## Ga₀.₀₆₂₅Al₀.₉₃₇₅As/GaAs heterostructure, pseudomorphic on GaAs(001)
HSE06 + SOC results
ΔEc (GaAs relative to Ga0.0625Al0.9375As): -0.117 eV
ΔEv (Ga0.0625Al0.9375As relative to GaAs): -0.547 eV
calculated band gap of Ga0.0625Al0.9375As: 1.968 eV
calculated band gap of GaAs: 1.304 eV

## cubic YP(100) on a TiO₂(100) [P4₂/mnm] substrate
r2SCAN+rVV10 results
shortest distance across the interface: 2.33 Å
dipole-induced potential shift at the interface: -1.43 eV

## AlN/In₀.₀₆₂₅Al₀.₆₈₇₅Ga₀.₂₅N heterostructure, pseudomorphic on AlN(101̄0)
HSE06 + SOC results
ΔEc (In₀.₀₆₂₅Al₀.₆₈₇₅Ga₀.₂₅N relative to AlN): -0.752 eV
calculated band gap of AlN: 5.635 eV
calculated band gap of In₀.₀₆₂₅Al₀.₆₈₇₅Ga₀.₂₅N: 4.415 eV

## Pnma PtSi(100) on I41/amd TbAsO4(100)
r2SCAN+rVV10 results
shortest distance across the interface: 1.72 Å
dipole-induced potential shift at the interface: 0.63 eV

## film of trigonal La₂O₃(0001) on tetragonal AgAuF₄(112)
r2SCAN+rVV10 with HSE06 band edges results
ΔEv (La₂O₃ relative to AgAuF₄): 0.54 eV
ΔEc (La₂O₃ relative to AgAuF₄): 3.51 eV

## SnO₂(100) covered by Pb(111)
r2SCAN+rVV10 results
remark: this method failed a lab check: a work of adhesion's change between two substrates
interfacial cleavage energy: 0.68 J/m2
min(W_sep, 2γ_metal): 0.68 J/m2
contact angle: 62 degrees

## I4/mmm TiAl3(101) on P-3m1 CaMg2N2(0001)
r2SCAN+rVV10 with HSE06 band edges results
remark: this method failed a lab check: a barrier's change between two metals on one substrate
n-type SBH: 1.41 eV
p-type SBH: 1.89 eV

## YNi₃/GaAs(001)
r2SCAN results
interfacial energy γ: -0.70 J/m2

## Imma Zn2SnO4(101) [spinel (111)] on P63/mmc K3Bi(0001)
r2SCAN+rVV10 results
work of separation (WoS): 1.39 J/m2
shortest distance across the interface: 2.49 Å
dipole-induced potential shift at the interface: 2.17 eV

## interface between crystalline Ni₃Tc and a-HfO₂, interfacial oxygen 4.5 nm⁻²
r2SCAN results
remark: a learned potential made the glass
work function Φ of the detached electrode: 5.793 eV
rigid work of separation: 2.528 J/m2

## tetragonal InGaSb₂(100) [zincblende (110)] on a cubic ZnSe(110) substrate
r2SCAN+rVV10 results
work of separation (WoS): 0.37 J/m2
shortest distance across the interface: 2.58 Å
dipole-induced potential shift at the interface: -0.33 eV

## TiNi/InGaAs₂(001)
r2SCAN results
interfacial energy γ: 0.24 J/m2

## film of cubic CdS(100) on tetragonal SmSF(001)
r2SCAN+rVV10 with HSE06 band edges results
remark: 4f levels left out
ΔEv (CdS relative to SmSF): 0.87 eV
ΔEc (CdS relative to SmSF): 0.94 eV

## ScGa/AlGaN₂(0001)
r2SCAN with HSE06 band edges results
remark: this method failed its lab check
n-type SBH: 0.89 eV
p-type SBH: 3.29 eV

## polar orthorhombic hafnia-type HfO₂(110) covered by La(111)
r2SCAN+rVV10 with HSE06 band edges results
n-type SBH: 1.63 eV

## β-In0.5Al1.5O3/β-Ga1.75In0.25O3 heterostructure, pseudomorphic on β-In0.5Al1.5O3(001)
a dielectric-dependent hybrid + SOC results
ΔEc (β-Ga1.75In0.25O3 relative to β-In0.5Al1.5O3): -0.947 eV
calculated band gap of β-In0.5Al1.5O3: 6.105 eV
calculated band gap of β-Ga1.75In0.25O3: 4.863 eV